Simulation summary

| Formula | Symmetry | System | Method | V/N [Å³/atom] |
|---|---|---|---|---|
| ReMn2Ga | Fm-3m | - | LDA | 12 |
| CdIn2MgPt2 | P-4m2 | - | r²SCAN+SOC | 21 |
| In3N2P | I-4m2 | - | r2SCAN | 19 |
| MoSi | P4/nmm | - | N12 | 14 |
| LuNi2B2C | I4/mmm | +0.5% uniaxial strain along [001] | PET-MAD-S 1.6 (machine-learned potential) | 10 |
| TeV3 | Pm-3m | - | PBEsol | 15 |
| CdZrZn2 | P4/mmm | - | r²SCAN+SOC | 18 |
| CuLiMgS4Sn | I-4 | (001) biaxial strain, ε = +1% | r2SCAN | 21 |
| MgSe2Zn | R3m | at a pressure of 1.5 GPa | r2SCAN | 24 |
| As2HfLa | R-3m | - | HSE06 | 24 |
| Mg3S4Te2Zn3 | P3m1 | - | rev-vdW-DF2 | 24 |
| BaCu | Cmcm | - | LDA | 29 |